Calculated properties

Crystal  Case  Theory  Remark  Binding energy of the Se 3d5/2 photoemission line (zero at the Fermi level, calibrated using one measured line) [eV]
clean C54-TiSi2(001) slab  Se atom (in HSe; bonded to H, and to Si and Ti of the surface) of reacted H2Se (split into HSe (on Si and Ti) and H (on Si and Ti)), θ = 0.64 nm⁻²  PBEsol ΔSCF on r2SCAN+rVV10 geometries  its lab check passed, but had no case like this; the thin slab distorts; the surface is metastable, as it has a lower form; its calibration, in a metal, may not carry over; other products may be lower  54.62